Simulation summary

We ran r2SCAN+rVV10 with HSE06 band edges on 1L PdSe2/TiTe2 (remark: this method failed a lab check: a barrier's change between two contacts, against spectra) and found that its Ec − EF at the interface is 1.27 eV and its EF − Ev at the interface is 0.978 eV. We ran r2SCAN+rVV10 on cubic Na(100)/cubic NdTe(100) and found that its work of separation per unit area is 0.411 J m-2, its shortest interatomic distance across the interface is 3.05 angstrom and its work function difference (Na minus NdTe) is -0.484 eV. When Ni6WNb (P4/mmm) (partner: Ru(0001)) is calculated with r2SCAN+rVV10, the work of adhesion to Ru(0001) (r2SCAN+rVV10) is 5.67 J m-2. We ran r2SCAN+rVV10 on cubic SiGe(110)/rhombohedral NaInS2(10-14), coincidence cell 2 and found that its work of separation per unit area is 0.732 J m-2, its shortest interatomic distance across the interface is 2.23 angstrom and its interface dipole is 1.58 eV. We ran r2SCAN+rVV10 on C2/c Cu6Sn5(001) on Pm-3m PrMg(100) and found that its work of separation per unit area is 2.51 J m-2, its shortest interatomic distance across the interface is 2.65 angstrom and its work function difference (Cu6Sn5 minus PrMg) is 1.92 eV. When I-43m Li3NbO4(100) on P63/mmc LaSeF(10-10) is calculated with r2SCAN+rVV10 with HSE06 band edges, the hole barrier from Li3NbO4 into LaSeF is -2.21 eV and the electron barrier from LaSeF into Li3NbO4 is 0.823 eV. We ran r2SCAN+rVV10 on the W(110)/TiN(110) interface and found that its interface separation energy is 3.93 J m-2, its work of adhesion Wad (at most 2γ_metal) is 3.93 J m-2, its equilibrium wetting angle θeq is 89.7 degrees and its vertical distance across the interface is 1.79 angstrom. We ran r2SCAN+rVV10 on cubic SrS(100)/orthorhombic SrCaSi(100) and found that its work of separation per unit area is 0.650 J m-2, its shortest interatomic distance across the interface is 2.79 angstrom and its interface dipole is -0.174 eV. When the orthorhombic Ag2SO4(011)/tetragonal SnO2(100) interface is calculated with r2SCAN+rVV10 with HSE06 band edges, the hole barrier from Ag2SO4 into SnO2 is 1.25 eV and the electron barrier from SnO2 into Ag2SO4 is 1.56 eV. We ran r2SCAN on Ir in Al at 550 K and found that its free energy of solute segregation to grain boundaries is -0.634 eV, its lowest site segregation energy ΔE_seg is -0.826 eV and its excess volume per solute atom is -7.57 Å^3. When F-43m ZnTe(110) on C2/m Y2Si2O7(110) is calculated with r2SCAN+rVV10, the work of separation per unit area is 0.391 J m-2, the shortest interatomic distance across the interface is 2.01 angstrom and the interface dipole is 0.618 eV. We ran r2SCAN on ScY3O6 (R-3) and found that its electronic contribution to the dielectric constant from r2SCAN is 3.86.